Simulation summary

Task: estimate the ωB97X-D3(BJ) result for the gas-phase reaction CoCp(CO)2 + Si(OH)4 → Co(OSi(OH)3)(CO)2 + CpH (second reactant: a molecular model of a silanol, in a model with no Si-H; surface modeled: silica) (remark: the new group bends back onto the metal, which a surface may not allow).
Answer: Co-O distance (new bond, first product) 1.90 Å, Mayer bond order of the new Co-O bond in the first product 0.61 and Co Hirshfeld charge (first product) 0.20 e

Task: estimate the ωB97X-D3(BJ) result for gaseous CoOF2 (name: difluorooxocobalt).
Answer: distance between Co and O 1.561 Å, Co(center)–F(ligand) distance 1.710 Å, ∠F–Co–F 147 degrees and angle F-Co-O 106 degrees